Simulation summary

Calculations on the recoil ejection of GeH from the surface of Si0.5Ge0.5(100)-(2×1), with one H on each dimer atom (kick along the outward normal to the group GeH as a whole, which has 1 Ge-Ge and 2 Ge-Si bonds to the surface and whose Ge lies 1.46 Å below the highest atom, 1.22 nm² cell at 0 K, one trajectory after a recoil of 9.53 eV) with r2SCAN molecular dynamics yield a Δz(GeH, t = 10.32 fs) of 0.510 Å, a Δz(GeH, t = 21.69 fs) of 1.02 Å, a Δz(GeH, t = 35.46 fs) of 1.55 Å, a Δz(GeH, t = 50.18 fs) of 2.02 Å, a Δz(GeH, t = 68.05 fs) of 2.52 Å and a Δz(GeH, t = 88.24 fs) of 3.00 Å.